With r²SCAN+rVV10, we obtain for a dilute substitutional fluorine atom in 2H graphite (C) a heat of solution from its element of 5.10 eV, a heat of solution at saturation of 7.64 eV, a change of volume of -2.0 Å³ per solute atom and a strongest binding with a neighbouring vacancy of 5.92 eV.

With r2SCAN, we obtain for ordered In$_{0.75}$Al$_{0.25}$N (No. 8) a nearest neighbours (Al–N) of 1.91 Å and a nearest neighbours (In–N) of 2.11 Å.